LDA gives AlN (at 9 GPa) a hole mass (harmonic mean over directions) of 0.684 m_e.

optB88-vdW predicts that Mg3Cd5S7Se (space group P3m1) has a hole mass (harmonic mean over directions) of 0.448 m_e.